{"compound": "WNbSSe3", "space_group": "P3m1", "system": "-3% biaxial (0001) strain at constant perpendicular cell length", "method": "PBE+D3(BJ)", "density of states within about 0.2 eV of the Fermi level [states/eV per atom]": 0.542, "energy relative to the unstrained cell [meV/atom]": 27.61, "mean in-plane stress, positive in tension [GPa]": -7.658}
{"compound": "ordered Sc0.5Al0.5N", "space_group": "R-3m", "method": "LDA", "remark": "doubtful: it includes the strain energy of another functional's geometry", "energy relative to the R-3m order with 25% unlike pairs [meV/atom]": 0.334}
{"compound": "TaScO4", "space_group": "Cmmm", "system": "using the AlTaO4 cell parameters", "method": "PBEsol", "mean distance to the nearest neighbour [Å]": 1.927, "mean distance from the Sc site to its 6 nearest neighbours [Å]": 1.986}
{"compound": "Bi2LaBaSb2", "space_group": "Cm", "method": "AM05", "density of states within about 0.2 eV of the Fermi level [states/eV per atom]": 0.633}